crystal, system, method, remark, C_Q(⁶⁷Zn) [MHz]
amorphous InGaZnO4 (cooled at 270 K/ps), "Zn atom (bonded to 4 O; 3.66 Å from the defect) at interstitial H (charge +1; as a hydroxyl; nearest metals Ga at 2.3 Å, Ga at 2.5 Å, In at 3.2 Å, Ga at 3.4 Å and In at 3.5 Å)", HSE06 on r2SCAN geometries, such values missed their lab check; a learned potential made the glass; includes a lasting rearrangement of the glass, 19.2